crystal & system & method & ionization potential [eV] \\
\hline
GaTe & atomically thin sheet, -0.5% biaxial strain in its plane & PBEsol & 4.97 \\